Calculated properties

Calculations on Cr2CoGe (P4/mmm) with HSE06 yield a calculated bandgap of 0.00 eV. Calculations on Mg6SeS2Te3 (P31m) ((0001)-plane biaxial strain: +0.5%) with MACE-MPA-0+D3(BJ) (machine-learned potential) yield a strain energy of 0.340 meV per atom and an average in-plane normal stress (+ tensile, − compressive) of 0.387 GPa. With BEEF-vdW, we obtain for CrPt6Cu (I4/mmm) a N(E) within ~0.4 eV of EF of 1.063 states/eV per atom, a spin polarization near EF of 16.38 % and a highest spin moment of any atom of 2.538 Bohr magnetons. With v2-sregTM, we obtain for AgCu3 (C2/m) ((001)-plane biaxial strain: +2.4%) a calculated bandgap of 0.00 eV. With SevenNet-0 (machine-learned potential), we obtain for FeNiAs (P-62m) a B0 of 113 GPa. With PBEsol, we obtain for Mg4Sn3GeAs8 (P1) ([001] axis strained by +2%, remaining dimensions unchanged) a calculated minimum direct energy gap of 0.497 eV. Calculations on CaIn2Sb (P4/mmm) (under 1.5 GPa pressure) with r2SCAN yield a calculated density of 6.226 g/cm³ and a volume change of -3.814 %. Calculations on CF3I (Cmce) (under 1.5 GPa pressure) with r2SCAN+rVV10 yield a hole conductivity effective mass (directional harmonic mean) of 1.380 m_0. With r2SCAN+rVV10, we obtain for W3Se2Te4 (P-6m2) an a-axis length of 3.457 Å, a cell length c of 21.56 Å, a calculated density of 9.078 g/cm³ and an average nearest-neighbor distance ⟨dNN⟩ of 2.664 Å. With PBEsol, we obtain for stannite Cu2HgGeS4 (-2% uniaxial strain parallel to [100]) a strain energy of 1.266 meV per atom and a uniaxial normal stress (compression negative) of -0.939 GPa. With r2SCAN, we obtain for HfTiZr4Si4 (P4/m) an a-axis length of 6.965 Å, a cell length c of 3.730 Å, a calculated density of 6.458 g/cm³, an average nearest-neighbor distance ⟨dNN⟩ of 2.621 Å, a shortest Ti–neighbor distance in the first coordination shell of 2.738 Å and a largest Ti–ligand distance in the first coordination shell of 2.738 Å. Calculations on Ta2MnSe4 (C2/m) (↑↑↓ spin order) with HSE06 yield a calculated bandgap of 0.00 eV. With r2SCAN, we obtain for Al5NAs2Sb2 (Cm) a mean atomic volume of 23.0 Å3/atom. Calculations on RhCo3N (Pm-3m) with r2SCAN yield a total magnetic moment per atom of 1.31 Bohr magnetons per atom. With SCAN+rVV10, we obtain for Cr6FePt5 (Immm) (remark: doubtful) a total magnetic moment per atom of 0.58 Bohr magnetons per atom. With r2SCAN, we obtain for C6Ge3Si5 (R3m) a calculated density of 3.931 g/cm³, an average nearest-neighbor distance ⟨dNN⟩ of 1.893 Å, an a-axis length of 2.971 Å, a cell length c of 71.36 Å and a ⟨d⟩ from the C site to its 4 NNs of 1.791 Å. With HSE06, we obtain for VRe2 (Fd-3m) a calculated bandgap of 0.00 eV. Calculations on WMo3Se3Te5 (P3m1) ((0001)-plane biaxial strain: -1.5%) with rev-vdW-DF2 yield a strain energy of 6.140 meV per atom and an average in-plane normal stress (+ tensile, − compressive) of -2.757 GPa. Calculations on Ag3CrH6 (C2/m) with HSEsol yield a hole conductivity effective mass (directional harmonic mean) of 0.311 m_0 and a highest spin moment of any atom of 3.013 Bohr magnetons. With PBEsol, we obtain for EuAg4Sn (F-43m) a calculated density of 9.623 g/cm³, an average nearest-neighbor distance ⟨dNN⟩ of 2.937 Å, an a-axis length of 7.855 Å and a ⟨d⟩ from the Eu site to its 16 NNs of 3.293 Å. Calculations on Co7In (Fm-3m) with PBEsol yield a mean atomic volume of 11.5 Å3/atom. With r2SCAN+D3(BJ), we obtain for SnGeSSe3 (P3m1) ((0001) in-plane biaxial strain of +2.4%, no out-of-plane cell relaxation) a strain energy of 12.77 meV per atom and an average in-plane normal stress (+ tensile, − compressive) of 3.442 GPa. With vdW-DF2, we obtain for LiSr2CuO4 (P4/mmm) a Hill shear modulus of 44.24 GPa, an isotropic Young's modulus in the Voigt–Reuss–Hill (VRH) scheme of 113.7 GPa, an elastic modulus C11 of 212.3 GPa, an elastic modulus C12 of 35.96 GPa, an elastic modulus C13 of 33.57 GPa and an elastic modulus C33 of 168.6 GPa. Calculations on B3 beryllium telluride ((111)-plane biaxial strain: +1.6%) with LDA+SOC yield a hole conductivity effective mass (directional harmonic mean) of 0.260 m_0.